V3GaC2 (space group P6_3/mmc, hexagonal) by DFT (r2SCAN) => zz component of the Ga electric-field-gradient tensor in its principal axis system -12.5 ×10²¹ V/m², EFG asymmetry parameter η at the Ga site 0.00, abs(CQ) for Ga 51.6 MHz, maximum gallium nuclear quadrupole resonance (NQR) frequency 25.8 MHz, zz component of the C electric-field-gradient tensor in its principal axis system 0.21 ×10²¹ V/m², EFG asymmetry parameter η at the C site 0.00
Mg6Au5In (space group Immm, orthorhombic) by DFT (r2SCAN) => L* 95, colour parameter a* 0.00, CIELAB b* (+ yellow, − blue) 0.00, colour coordinate C* (CIELAB) 0.00
La2AlGe3 (space group Pmm2, orthorhombic) by DFT (r2SCAN) => Al–Ge nearest-neighbor distance 2.48 Å, dNN(Ge–Ge) 2.53 Å, La–Ge nearest-neighbor distance 3.28 Å
SrLaGaS4 (space group P21/m) by hybrid DFT (HSE06) => theoretical minimum direct band gap 2.71 eV, theoretical band gap with SOC 2.41 eV
CrMnCoGa (space group F-43m, cubic) by DFT (r2SCAN) => L* 76, colour parameter a* -5, CIELAB b* (+ yellow, − blue) 4, colour coordinate C* (CIELAB) 6
Bi2CoTiO6 (space group R3, rhombohedral) by r2SCAN+U => elastic stiffness C11 207 GPa, elastic stiffness C12 126 GPa, elastic stiffness C13 46.3 GPa, elastic stiffness C33 133 GPa, elastic stiffness C44 36.1 GPa, elastic stiffness C14 22.1 GPa
Pt6In2BP (space group I4mm, tetragonal) by DFT (r2SCAN) => N(EF) with SOC 0.32 per eV per atom
Cs2Li3GaS4 (space group Ibam) by DFT (r2SCAN) => abs(CQ) for Ga 6.29 MHz, maximum gallium nuclear quadrupole resonance (NQR) frequency 3.16 MHz, zz component of the S electric-field-gradient tensor in its principal axis system 9.10 ×10²¹ V/m², EFG asymmetry parameter η at the S site 0.06, abs(CQ) for S 15.3 MHz, maximum sulfur nuclear quadrupole resonance (NQR) frequency 7.64 MHz